DFT results

The band of the Al-O stretch of OH bonded to two Al (3 modes per cell) at the reacting site after the step O-H* + Hf(MeCp)2Me(OMe) → O-Hf(MeCp)2(OMe)* + CH4 on hydroxyl-terminated α-Al$_2$O$_3$(0001) (15.3 μ-OH/nm²) (1.4 nm² cell) was studied in r²SCAN+rVV10 (remark: the product may have lower forms), where its average length of the stretching bonds equals 1.791 Å, its longitudinal interatomic force constant (Cartesian IFC) of the bond equals 12.5 eV/Å² and its contribution of the assigned motion to the band equals 33 %.
Within rev-vdW-DF2, the band of the Si-H stretch of SiH bonded to three Si (one mode per cell) at the reacting site before the step N-H* + SiMe3(NMe2) → N-SiMe3* + HNMe2 on Si(100)-(2×1), with one NH2 and one H on each dimer, and every NH2 on the same side of the row (1.2 nm² cell) is found to have an average length of the stretching bonds of 1.511 Å.
Within rev-vdW-DF2, the band of the symmetric C-H stretch of CH3 bonded to Si (2 modes per cell) at the reacting site after the step SiMe3(NMe2) → SiMe3* + NMe2* on bare AlN(10-10) (0.9 nm² cell) (remark: the product may have lower forms) is found to have an average length of the stretching bonds of 1.103 Å.
Within rev-vdW-DF2, the band of the antisymmetric C-H stretch of CH3 bonded to N (the highest in wavenumber of 3 such; one mode per cell) at the reacting site after the step O-H* + O-Hf(C5H5)(NMe2)2* → (O)2Hf(C5H5)(NMe2)* + HNMe2 (earlier: HfCp(NMe2)3 binds at O-H and loses NMe2 as HNMe2) on a-SiO$_2$ surface at a coverage of 4.1 OH/nm² (1.5 nm² cell) (remark: one small patch, and a learned potential made the glass; the product may have lower forms) is found to have an average length of the stretching bonds of 1.100 Å.
The band of the Si-N stretch of NH2 bonded to Si (mixed with the motion of the slab's own bonds; antisymmetric Si-N stretch of NH bonded to two Si; 3 modes per cell) on a-Si$_2$N$_2$O surface (1.7 NH$_2$ nm⁻², 3.4 OH nm⁻², 3.4 NH nm⁻²) (1.2 nm² cell) was studied in DFT (PBEsol) (remark: one small patch, and a learned potential made the glass), where its average length of the stretching bonds equals 1.713 Å.
Within r²SCAN+rVV10, the band of the symmetric Si-Cl stretch of Cl bonded to Si (one mode per cell) at the reacting site after the step SiH2Cl2(g) → SiHCl2* + H* (at two bonded surface atoms (bare Ge and bare Ge)) on otherwise H-saturated Ge(110) surface (1.4 nm² cell) (remark: the product may have lower forms) is found to have an average length of the stretching bonds of 2.056 Å, a longitudinal interatomic force constant (Cartesian IFC) of the bond of 14.4 eV/Å² and a contribution of the assigned motion to the band of 75 %.
Within rev-vdW-DF2, the band of the symmetric N-H stretch of weakly hydrogen-bonded NH2 bonded to Si (the lower in wavenumber of 2 such; 2 modes per cell) at the reacting site after the step N-H* + MoCl5 → N-MoCl4* + HCl on β-Si3N4(0001) with 6.0 NH2 and 6.0 NH per nm² (1.5 nm² cell) (remark: the product may have lower forms) is found to have an average length of the stretching bonds of 1.026 Å.
The band of the free O-H stretch of hydrogen-bonded OH2 bonded to Hf (3 modes per cell) on hydroxylated monoclinic HfO$_2$($\bar{1}$11) with terminal OH, bridging OH and H$_2$O densities of 2.3, 2.3 and 2.3 nm⁻² respectively (1.3 nm² cell) was studied in DFT (PBEsol), where its average length of the stretching bonds equals 0.979 Å.
Within rev-vdW-DF2, the band of the O-H stretch of OH bonded to Ta (3 modes per cell) on amorphous Ta2O5 with 4.7 OH per nm² (1.3 nm² cell) (remark: one small patch, and a learned potential made the glass) is found to have an average length of the stretching bonds of 0.971 Å.
The band of the antisymmetric C-H stretch of CH3 bonded to N (2 modes per cell) at the reacting site before the step NMe2* + H* → HNMe2 (earlier: HNMe2 dissociates at a bond to H) on bare Ru(0001) (1.0 nm² cell) was studied in rev-vdW-DF2, where its average length of the stretching bonds equals 1.107 Å.
Within rev-vdW-DF2, the band of the O-H stretch of weakly hydrogen-bonded OH bonded to three Mg (one mode per cell) at the reacting site after the step O-H* + MoO2Cl2 → O-MoO2Cl* + HCl on hydroxylated MgO(111), with 13.1 bridging OH per nm² (0.9 nm² cell) (remark: the product may have lower forms) is found to have an average length of the stretching bonds of 0.971 Å.
Within rev-vdW-DF2, the band of the Si-Si stretch of SiH3 bonded to Si (mixed with the motion of the slab's own bonds; one mode per cell) at the reacting site after the step SiH4(g) → SiH3* + H* (at the two atoms of one dimer (bare Si and bare Si)) on clean Si0.75Ge0.25(001)-2×1 (2.4 nm² cell) (remark: the product may have lower forms) is found to have an average length of the stretching bonds of 2.345 Å.